PdNiAuAg (space group Cm), Cu at the Pd position, Cu doping level: 25%
functional: r2SCAN+rVV10
remark: doubtful
electronic DOS in a window of about ±0.4 eV centered on the Fermi energy: 0.627 states/eV per atom
spin polarisation in the vicinity of the Fermi level: -51.89 %

LaYSc2O6 (space group Pmn21)
functional: DFT-PBEsol
ΔEf: -3.65 eV atom⁻¹